Computed values

Crystal; Space group; Functional; Remark; Result
Li3Pt2In3; R3m; r2SCAN; -; "Pt 5d partial density of states at the Fermi level per eV per Pt atom 0.24; In 5s partial density of states at the Fermi level per eV per In atom 0.065; In 5p partial density of states at the Fermi level per eV per In atom 0.47"
tetragonal Ta4FeGa; P4/mcc; r2SCAN; -; magnetization M 0.00 μ_B/atom
orthorhombic Mg6AgSn5; Cmmm; r2SCAN; -; atomic volume 22.8 Å³ per atom
Hf3Cu6Ga5; Immm; r2SCAN; -; calculated VBM–CBM gap 0.00 eV
tetragonal Zr3Ru4Zn; P4/mmm; r2SCAN; -; "nearest-neighbour Ru–Zn distance 2.68 Å; nearest-neighbour Zr–Ru distance 2.75 Å"
tetragonal TiRh2Ir; P4/mmm; r2SCAN; -; (ρλ)_max (worst transport axis) 8.04 ×10⁻¹⁶ Ω m²
AlB2-type CaGa2; -; r2SCAN; -; "wavelength of the dip in reflectivity 450 nm; R at the reflectance dip 32 %"
Ca2YPt4Ga3; P-4m2; r2SCAN; metallic, and in good metals electrons carry most of the heat; "B/G ratio 3.79; longitudinal wave speed cL 3.78 km/s; sound velocity vT (shear mode) 1.67 km/s; Debye velocity 1.88 km/s; characteristic Debye temperature Θ 206 K; minimum lattice thermal conductivity κ_min 0.54 W/(m·K)"
monoclinic Sr2CuTaO6; C2/m; r2SCAN shifted to the HSE06 gap; -; "refractive index in the long-wavelength limit 2.46; clamped-ion dielectric permittivity ε(∞) 6.05; n(589 nm) 3.25; Δn (long-wavelength limit) 0.610; Δn at 589 nm 1.524; direct absorption onset at α = 1 μm⁻¹ 1.86 eV"
tetragonal CoPtSi4; P4/mmm; r2SCAN; -; bulk modulus B0 179 GPa
monoclinic BaAg3Ga2; C2/m; r2SCAN; -; "average atomic basin volume of barium from Bader analysis 28.5 Å^3; average atomic basin volume of silver from Bader analysis 21.6 Å^3; average atomic basin volume of gallium from Bader analysis 21.5 Å^3"
Cr2IrC; R3m; r2SCAN; -; magnetization M 0.00 μ_B/atom